formula	space group	case	method	lattice parameter a [Å]	b-axis length [Å]	cell parameter along the c axis [Å]	density ρ [g/cm3]	average nearest-neighbor distance ⟨dNN⟩ [Å]	shortest N nearest-neighbour distance [Å]
Ga4Al4N7As	Pm	+1.6% uniaxial strain along [100]	GGA-PBE	5.780	3.229	10.93	4.619	1.964	1.868